Calculated properties

Calculations on substitutional magnesium on the silicon site ($\mathrm{Mg_{Si}}$) in zinc-blende GeSi (ordered approximant, net defect charge -2 e) with HSE06 yield a d_Mg–Ge (4 nearest Ge) of 2.49 Å and a stretching force constant between magnesium and each of its 4 nearest germanium atoms of 6.6 eV/Å².